diamond-cubic Ge (Fd-3m, No. 227), nearest-neighbor As_Ge–Vac_Ge pair, S = 1/2 center of roughly Cs symmetry in charge state 0, lattice constants from experiment / r²SCAN on HSE06 geometries (remark: probably depends on the cell's size; sensitive to the k-mesh) / net spin on all the As atoms 0.00 electrons / net spin on all the Ge atoms 1.00 electrons
zincblende GaAs, nearest-neighbor Ga_As–S_As pair, 0 charge state, S = 1/2, symmetry close to C1 / DD-PBE0 on HSE06 geometries (remark: sensitive to the k-mesh) / net spin on all the As atoms 0.42 electrons / net spin on all the Ga atoms 0.58 electrons / net spin on all the S atoms 0.00 electrons